{"formula": "non-crystalline HfO2 with 6.7 surface OH groups per square nanometer", "case": "reaction Hf(NMe2)4 → HfC8H24N4(H)* (in which the surface's O-H bond parts, with what it took from the surface in brackets; Hf(NMe2)4 = tetrakis(dimethylamido)hafnium) at a full inhibitor layer of butyl(dimethylamino)dimethylsilane (bound by SiMe2(nBu)(NMe2) + H* → SiC6H15* + C2H7N; 2.5 per nm²), 1.19 nm² surface unit cell", "xc": "rev-vdW-DF2//r2SCAN+rVV10", "remark": "not checked against measurements; a product has no bond to the surface, and might desorb; one patch of a glass that a learned potential made", "energy of the adsorbed products relative to the separated reactants [eV]": 0.01}
{"formula": "H/Si0.5Ge0.5(100)-(2×1) (two H per dimer, one on each atom)", "case": "reaction Ge-H* + SiCl4 → Ge-Cl* + SiHCl3, 1.22 nm² surface unit cell", "xc": "HSE06-D3(BJ)//r2SCAN+rVV10", "remark": "not checked against measurements; one random arrangement of the alloy", "energy of the adsorbed products relative to the separated reactants [eV]": -0.42, "reaction energy including product desorption, relative to the separated reactants [eV]": 0.02, "desorption energy of the gaseous by-product [eV]": 0.43}
{"formula": "clean (110) surface of tungsten", "case": "reaction WF6 → WF5* + F* at a full inhibitor layer of bis(dimethylamino)dimethylsilane (bound by SiMe2(NMe2)2 → SiC4H12N* + C2H6N*; 1.3 per nm²), less one molecule per cell,, 1.48 nm² surface unit cell", "xc": "optB88-vdW//r2SCAN+rVV10", "remark": "not checked against measurements; other bonds change too", "energy of the adsorbed products relative to the separated reactants [eV]": -4.03}
{"formula": "bare TiN(100)", "case": "reaction [C7H6O]* + Mo(CO)6 → [C7H6O]Mo(CO)5* + CO at a full inhibitor layer of benzaldehyde (bound by benzaldehyde → benzaldehyde*; 2.2 per nm²), 1.78 nm² cell", "xc": "rev-vdW-DF2//r2SCAN+rVV10", "remark": "not checked against measurements; its electronic state is in doubt; other bonds change too", "energy of the adsorbed products relative to the separated reactants [eV]": 0.39, "reaction energy including product desorption, relative to the separated reactants [eV]": 0.61}
{"formula": "non-crystalline SiO2 with 4.1 surface OH groups per square nanometer", "case": "reaction [C7H5O2]* + Ru(tmm)(CO)3 → [C7H5O2]Ru(tmm)(CO)2* + CO (Ru(tmm)(CO)3 = tricarbonyl(trimethylenemethane)ruthenium) at a full inhibitor layer of benzoic acid (bound by PhCOOH + OH* → C7H5O2* + H2O; 3.4 per nm²), less one molecule per cell,, 1.45 nm² surface unit cell", "xc": "rev-vdW-DF2//r2SCAN+rVV10", "remark": "not checked against measurements; one patch of a glass that a learned potential made; the slab has a lower form", "energy of the adsorbed products relative to the separated reactants [eV]": 0.60, "reaction energy including product desorption, relative to the separated reactants [eV]": 0.72}
{"formula": "clean (0001) surface of ruthenium", "case": "reaction C3H7O* + H2O → iPrOH + OH* at a full inhibitor layer of isopropanol (bound by iPrOH → C3H7O* + ½ H2; 3.8 per nm²), 1.57 nm² surface unit cell", "xc": "optB88-vdW//r2SCAN+rVV10", "remark": "r2SCAN+rVV10 missed its lab check on layers' densities and losses; a structure isn't fully relaxed", "energy of the adsorbed products relative to the separated reactants [eV]": -0.17, "reaction energy including product desorption, relative to the separated reactants [eV]": 0.62, "desorption energy of the gaseous by-product [eV]": 0.79}
{"formula": "clean (111) surface of copper", "case": "reaction [C6H12BO2]* + HfCl4 → Cl* + [C6H12BO2]HfCl3* at a full inhibitor layer of pinacolborane (bound by HBpin → BC6H12O2* + ½ H2; 2.7 per nm²), 1.48 nm² surface unit cell", "xc": "rev-vdW-DF2//r2SCAN+rVV10", "remark": "not checked against measurements", "energy of the adsorbed products relative to the separated reactants [eV]": 0.65}
{"formula": "clean (110) surface of molybdenum", "case": "reaction C5H4N* + H2 → pyridine + H* at a full inhibitor layer of pyridine (bound by pyridine → C5H4N* + ½ H2; 4.6 per nm²), 1.54 nm² surface unit cell", "xc": "RPBE//r2SCAN+rVV10", "remark": "r2SCAN+rVV10 missed its lab check on layers' densities and losses", "energy of the adsorbed products relative to the separated reactants [eV]": -0.22, "reaction energy including product desorption, relative to the separated reactants [eV]": -0.99, "desorption energy of the gaseous by-product [eV]": -0.77}
{"formula": "bare Pt(111)", "case": "reaction Ru(tmm)(CO)3 → C7H5O3Ru* + H* (by C-H scission; Ru(tmm)(CO)3 = tricarbonyl(trimethylenemethane)ruthenium) at a full inhibitor layer of butylphosphonic acid (bound by BuPO3H2 → PC4H10O3* + ½ H2; 4.8 per nm²), less one molecule per cell,, 1.67 nm² cell", "xc": "r2SCAN+rVV10", "remark": "not checked against measurements; the reference layer relaxed to a lower form", "energy of the adsorbed products relative to the separated reactants [eV]": -1.60}